Computed values

With r2SCAN, we obtain for a neutral Pt_Ga center (5-fold site) in Y-Pt-Ga compound YPtGa3 (I-4m2) (25-atom simulation cell) a density of states within about 0.4 eV of the Fermi level of 0.403 states/eV per atom.
Calculations on a neutral Y_I center in a sheet of CIY (24-atom simulation cell) with r2SCAN (remark: doubtful) yield a work function of 4.4 eV.